Calculated properties

crystal; case; theory; remark; electric quadrupole coupling constant C_Q of the O-17 nucleus [MHz]; electric field gradient asymmetry parameter
InGaZnO₄ (amorphous); "O atom (bonded to 1 In and 2 Ga; 2.71 Å from the defect) at interstitial H (charge -1; as H on metal; nearest metals In at 2.1 Å, In at 2.1 Å, Zn at 2.7 Å, Ga at 2.7 Å and In at 2.7 Å)"; DFT-r2SCAN; "such values missed their lab check; a learned potential made the glass; usually not the lowest form at this charge"; 4.93; 0.39